Simulation summary

Crystal & Symmetry & System & measured & Method & Remark & Result \\
\hline
InLiO & P4/mmm & - & - & GGA-PBE & - & mean atomic volume 13.8 Å³/atom \\
BN & Fmm2 & -3.6% biaxial strain in the (010) plane, other dimensions held & - & optB88-vdW & - & energy relative to the unstrained structure 87.63 meV atom⁻¹; mean in-plane stress σ_∥ (positive = tensile) -47.09 GPa \\
Nb2S5 & P2/m & - & - & HSE06 & - & computed band gap 0.00 eV \\
Hf2ZrSiO8 & Cm & at 10 GPa & - & GLLB-SC & doubtful & electron effective mass m* 2.80 m_e \\
CrWMo2O12 & Imm2 & - & - & PET-MAD-S 1.6 (machine-learned potential) & doubtful: it relaxed to a cell whose proportions differ from the given one's by over 8% & lowest zone-centre optic mode frequency (negative when imaginary) -335.3 cm⁻¹ \\
CaCdZnSb2 & P3m1 & -2% biaxial strain in the (0001) plane & - & GGA-PBEsol & - & lattice parameter along the a axis 4.432 Å; c lattice constant 7.554 Å; ρ 5.963 g cm⁻³; mean nearest-neighbour (NN) spacing 2.817 Å; minimum first-shell coordination distance d_min of Ca 3.136 Å; maximum distance from Ca to its first-shell neighbors 3.179 Å \\
cubic NbN & - & - & - & LDA & - & average v_F 9.029 10⁵ m/s \\
Ba2YInSe5 & Cmc21 & +4.5% biaxial strain in the (001) plane & - & GGA-PBEsol & - & harmonic mean of the directional hole effective masses 0.482 m_e; energy relative to the unstrained structure 20.92 meV atom⁻¹; mean in-plane stress σ_∥ (positive = tensile) 2.528 GPa \\
ε-FeSi & P213 & - & - & GGA-PBEsol & - & mean atomic volume 10.7 Å³/atom \\
GdHgPb & P63/mmc & - & - & r²SCAN & - & computed band gap 0.00 eV \\
rock-salt TaC & Fm-3m & - & bulk modulus = 330 GPa & optB88-vdW & - & bulk modulus K 325 GPa \\
CsPbCl3 & R3m & - & - & GGA-PBEsol & doubtful & average high-frequency dielectric constant 4.246; directionally averaged long-wavelength refractive index 2.061 \\